Calculations on CoNb2O6 [P42/mnm] with r²SCAN+U yield a maximum sphere-projected spin moment of 2.62 Bohr magnetons and an energy of the lowest competing magnetic order relative to the lowest altermagnetic order of -3.6 meV per magnetic atom.
With r²SCAN, we obtain for Ca5LaIn6 [Cmmm] an In 5p orbital occupancy per atom of 2.6 and an occupied In 5p band center relative to the Fermi level of -1.58 eV.
With r²SCAN shifted to the HSE06 gap, we obtain for YSc(BO3)2 [R-3, No. 148] a refractive index in the long-wavelength limit of 1.77, an electronic dielectric constant of 3.15, a refractive index n (λ = 589 nm) of 1.79, a long-wavelength birefringence of 0.058, a birefringence (λ = 589 nm) of 0.060 and a reciprocal dispersive power of 58.
With r²SCAN, we obtain for AgGa(SO4)2 [C2/m] a bulk modulus K of 55 GPa.